Simulation summary

Task: estimate the r2SCAN result for Ta$_4$CN$_3$ (Pm$\bar{3}$m, no. 221).
Answer: volume 10.7 Å3/atom